Simulation summary

r2SCAN run on BaAu₃Ga₂ in No. 63 finished: G = 21 GPa, E-modulus = 58 GPa
r2SCAN run on CuPtS2 in Pmna finished: G = 23 GPa, E-modulus = 64 GPa
r2SCAN run on L12 HoAl₃ finished: G = 73 GPa, E-modulus = 171 GPa
r2SCAN run on TiTaN in No. 156 finished: G = 133 GPa, E-modulus = 339 GPa
r2SCAN run on CaMn₂F₆ in No. 162 finished: G = 28 GPa, E-modulus = 74 GPa
r2SCAN+U run on V2P3O10 in P21/m finished: G = 60 GPa, E-modulus = 154 GPa
r2SCAN run on Sc₄SeS₄ in No. 87 finished: G = 56 GPa, E-modulus = 137 GPa
r2SCAN run on AcS in No. 225 finished: G = 37 GPa, E-modulus = 97 GPa
r2SCAN+rVV10 run on NdGaTe₂ in No. 11 finished: G = 36 GPa, E-modulus = 89 GPa
r2SCAN+rVV10 run on ZnAl₁₀O₁₆ in No. 160 finished: G = 115 GPa, E-modulus = 293 GPa
r2SCAN+D4 run on La₂ZnO₄ in No. 62 finished: G = 39 GPa, E-modulus = 102 GPa
r2SCAN+rVV10 run on BaMo3Te3 in P63/m finished: G = 33 GPa, E-modulus = 83 GPa